Calculated properties

Crystal  System  Method  Remark  Result
the reaction COH* → OH* + C* on Si-terminated C54-TiSi2(111)  -  harmonic transition-state theory on optB88-vdW//rev-vdW-DF2  the same calculation in rev-vdW-DF2 missed its lab check on barriers; the surface itself rearranges  log10(k_rev/s⁻¹) at 300 °C, per site at unit coverages -3.2
Rh(211): Rh(CH3C(O)CHC(CH2)O)(C2H4)2* -> Rh(C2H4)2* + CH3C(O)CHC(CH2)O*  -  harmonic transition-state theory on optB88-vdW//rev-vdW-DF2  the same calculation in rev-vdW-DF2 missed its lab check on barriers; a pose with a barely broken bond is lower  log10(k_rev/s⁻¹) at 300 °C, per site at unit coverages 3.0
the reaction TiCpCl2* + AlH(CH3)2Cl* → TiHCpCl2* + Al(CH3)2Cl* on Al-terminated Al3Ti(110)  -  harmonic transition-state theory on optB88-vdW//rev-vdW-DF2  the same calculation in rev-vdW-DF2 missed its lab check on barriers; an adsorbate has partly split; a much lower path may exist  log10(k_rev/s⁻¹) at 300 °C, per site at unit coverages 3.8
splitting of adsorbed H2 into 2 adsorbed hydrogen atoms on the molybdenum (110) surface carrying 2.3 cyclopentadienyl groups per square nanometer  1.75 nm² of surface per periodic cell  harmonic transition-state theory on RPBE//rev-vdW-DF2  -  log10(k_rev/s⁻¹) at 300 °C, per site at unit coverages 4.7; log₁₀ of the reaction probability per gas-surface collision at 300 °C, without blocking by the layer -1.0
conversion of adsorbed Mo(NH2)I to adsorbed Mo(HI)(NH) on Mo/N-terminated β-Mo2N(001)  -  harmonic transition-state theory on r2SCAN+rVV10//rev-vdW-DF2  the same calculation in rev-vdW-DF2 missed its lab check on barriers; a lower path, on which other bonds change too, may exist; the barrier may be too low, as DFT didn't follow the whole path  log10 of the reverse rate coefficient in s⁻¹ at 300 °C 5.0
reaction HCl* + O* → OH* + Cl* on Ni/Si-terminated NiSi(111) precovered with 10.4 O per nm²  1.16 nm² of surface per periodic cell  harmonic transition-state theory on RPBE//rev-vdW-DF2  the surface itself rearranges; the layer rearranges into a lower form than its reference; an adsorbed state may be short-lived; the layer has a lower arrangement that the search missed; the layer rearranges into a higher form than its reference, and a lower one may exist; the search may have missed a lower arrangement of the layer; may include a further rebuilding of the surface  log10(k_rev/s⁻¹) at 300 °C, per site at unit coverages 3.9
CH3CCH2* → CH2CCH2* + H* on Co(0001)  -  harmonic transition-state theory on rev-vdW-DF2  this method missed its lab check on barriers; the program warned about an electronic state  log10(k_rev/s⁻¹) at 300 °C, per site at unit coverages 8.9
dissociation of adsorbed HCN into CN* and H* on Si-terminated t-WSi2(112) (tetragonal)  -  harmonic transition-state theory on RPBE//rev-vdW-DF2  -  log10(k_rev/s⁻¹) at 300 °C, per site at unit coverages -1.3; log10 of the reactive sticking coefficient at 300 °C -5.5
surface reaction BHOH_ads → BH_ads + OH_ads over Ru(0001)  -  harmonic transition-state theory on r2SCAN+rVV10//rev-vdW-DF2  the same calculation in rev-vdW-DF2 missed its lab check on barriers  log10(k_rev/s⁻¹) at 300 °C, per site at unit coverages 5.6
elementary step Co(CH3N(CH2)CH2CH2N(CH3)CH3)* ⟶ Co* + CH3N(CH2)CH2CH2N(CH3)CH3* on Al/Co-terminated CoAl(110)  -  harmonic transition-state theory on RPBE//rev-vdW-DF2  may include the slab's own magnetism; the program warned about an electronic state; DFT didn't follow the whole path; the saddle is mainly another motion than the bond's breaking  log10(k_rev/s⁻¹) at 300 °C, per site at unit coverages 5.9
TaBr5_ad + H_ad → TaBr4_ad + HBr_ad on TaN(10-11) (ε phase, N-terminated)  -  harmonic transition-state theory on r2SCAN+rVV10//rev-vdW-DF2  the same calculation in rev-vdW-DF2 missed its lab check on barriers; only an estimate, as no saddle converged; a reactant or product has no intact minimum  log10(k_rev/s⁻¹) at 300 °C, per site at unit coverages -1.6
reaction Al(CH3)3* → Al(CH3)2* + CH3* on Al/Ni-terminated NiAl(110) precovered with 7.5 Cl per nm²  0.94 nm² of surface per periodic cell  harmonic transition-state theory on RPBE//rev-vdW-DF2  the layer rearranges into a higher form than its reference, and a lower one may exist  log10(k_rev/s⁻¹) at 300 °C, per site at unit coverages 2.2
reaction HF* + O* → OH* + F* on Al-terminated θ-CuAl2(001)  -  harmonic transition-state theory on rev-vdW-DF2  this method missed its lab check on barriers  log10(k_rev/s⁻¹) at 300 °C, per site at unit coverages 0.8
fragmentation of adsorbed CH3NH2 into CH3 and NH2 adspecies on Si-terminated NbSi2(10-12)  -  harmonic transition-state theory on RPBE//rev-vdW-DF2  -  log10(k_rev/s⁻¹) at 300 °C, per site at unit coverages -9.1; log10 of the reactive sticking coefficient at 300 °C -12.1
the reaction SiFN(CH3)2* → SiN(CH3)2* + F* on Si-terminated tetragonal MoSi2(112)  -  harmonic transition-state theory on rev-vdW-DF2  this method missed its lab check on barriers  log10(k_rev/s⁻¹) at 300 °C, per site at unit coverages 4.6
formation of 2 oxygen adatoms from adsorbed O2 on silicon-terminated PtSi(011) in the b < a < c cell setting  -  harmonic transition-state theory on rev-vdW-DF2  this method missed its lab check on barriers; the surface itself rearranges; it probably has a faster way to split; no saddle, as the path falls straight to the products; a reactant or product has no intact minimum  log10(k_rev/s⁻¹) at 300 °C, per site at unit coverages -11.3
cleavage of iodine from surface-bound SiCl3I, with SiCl3 and I both staying adsorbed, on TaSi2(10-12) terminated by silicon  -  harmonic transition-state theory on r2SCAN+rVV10//rev-vdW-DF2  the same calculation in rev-vdW-DF2 missed its lab check on barriers; the surface itself rearranges  log10(k_rev/s⁻¹) at 300 °C, per site at unit coverages -2.7
C6* (chain) → CCCC* + C2* on Al/Sc-terminated Al3Sc(111)  chain-C6: a chain of bare carbon atoms  harmonic transition-state theory on optB88-vdW//rev-vdW-DF2  the same calculation in rev-vdW-DF2 missed its lab check on barriers; the surface itself rearranges  log10(k_rev/s⁻¹) at 300 °C, per site at unit coverages 1.6
reaction SiClN(C(CH3)(NCH3))(CH3)* → Me-amd* + SiCl* on Sc/Si-terminated ScSi(010) (axes c < a < b)  Me-amd: N,N'-dimethylacetamidinate  harmonic transition-state theory on rev-vdW-DF2  this method missed its lab check on barriers; the program warned about an electronic state; a bond is so stretched that an adsorbate may be little more than its pieces; the barrier may be far too high, as the path may not begin at the reactant's lowest pose; no saddle was found on the path; further bonds break past the saddle  log10(k_rev/s⁻¹) at 300 °C, per site at unit coverages -3.0
the reaction AlH2I* → AlHI* + H* on Cu(111)  -  harmonic transition-state theory on r2SCAN+rVV10//rev-vdW-DF2  the same calculation in rev-vdW-DF2 missed its lab check on barriers; an adsorbate has partly split  log10(k_rev/s⁻¹) at 300 °C, per site at unit coverages 11.5
the reaction cyclo[C(CH2CH3)(SiH3)CHCHCHCH]* → (EtCp)* + SiH3* on Si-terminated CoSi2(111)  -  harmonic transition-state theory on RPBE//rev-vdW-DF2  -  log10(k_rev/s⁻¹) at 300 °C, per site at unit coverages -0.6; log10 of the reactive sticking coefficient at 300 °C -15.7
the reaction CH3CCH* → CH2CCH* + H* on Al-terminated RuAl(100)  -  harmonic transition-state theory on r2SCAN+rVV10//rev-vdW-DF2  the same calculation in rev-vdW-DF2 missed its lab check on barriers  log10(k_rev/s⁻¹) at 300 °C, per site at unit coverages 1.0; log10 of the reactive sticking coefficient at 300 °C -3.2
the reaction SiHF3* → SiF3* + H* on Ir(211)  -  harmonic transition-state theory on RPBE//rev-vdW-DF2  it probably has a faster way to split; DFT didn't follow the whole path  log10(k_rev/s⁻¹) at 300 °C, per site at unit coverages -9.9; log10 of the reactive sticking coefficient at 300 °C -12.7
reaction Al(C2H5)2* + TiCpCl3* → Al(C2H5)2Cl* + TiCpCl2* on Al-terminated γ-TiAl(110)  -  harmonic transition-state theory on RPBE//rev-vdW-DF2  may include the slab's own magnetism; the program warned about an electronic state; only an estimate, as no saddle converged; a reactant or product has no intact minimum  log10(k_rev/s⁻¹) at 300 °C, per site at unit coverages 0.8
reaction Ni(EtCp)* → Ni(cyclo[C(CHCH3)CHCHCHCH])* + H* on Si-terminated NiSi2(111)  -  harmonic transition-state theory on r2SCAN+rVV10//rev-vdW-DF2  the same calculation in rev-vdW-DF2 missed its lab check on barriers; a bond is so stretched that an adsorbate may be little more than its pieces  log10(k_rev/s⁻¹) at 300 °C, per site at unit coverages 3.7
scission of SiHF3* into SiF3* and H* on Si-terminated MnP-type RhSi(011) (cell axes ordered b < a < c)  -  harmonic transition-state theory on RPBE//rev-vdW-DF2  the saddle is mainly another motion than the bond's breaking  log10(k_rev/s⁻¹) at 300 °C, per site at unit coverages 5.4; log10 of the reactive sticking coefficient at 300 °C -6.5
surface reaction SiHCl3* → SiCl3* + H* on the Si-terminated IrSi(011) surface (axes b < a < c)  -  harmonic transition-state theory on RPBE//rev-vdW-DF2  -  log10(k_rev/s⁻¹) at 300 °C, per site at unit coverages 2.4; log10 of the reactive sticking coefficient at 300 °C -7.6
W(110) surface reaction step Al(CH3)2(s) + WO2Cl2(s) → Al(CH3)2Cl(s) + WO2Cl(s), with (s) denoting an adsorbed surface species  -  harmonic transition-state theory on optB88-vdW//rev-vdW-DF2  the same calculation in rev-vdW-DF2 missed its lab check on barriers; only an estimate, as no saddle converged  log10(k_rev/s⁻¹) at 300 °C, per site at unit coverages 8.5
the reaction Mo((CH3)3CN)2(N(CH3)2)2* → Mo((CH3)3CN)2(N(CH3)2)* + N(CH3)2* on Si-terminated Mo3Si(110)  -  harmonic transition-state theory on RPBE//rev-vdW-DF2  the barrier may be far too high, as the path may not begin at the reactant's lowest pose  log10(k_rev/s⁻¹) at 300 °C, per site at unit coverages -2.8; log10 of the reactive sticking coefficient at 300 °C -18.9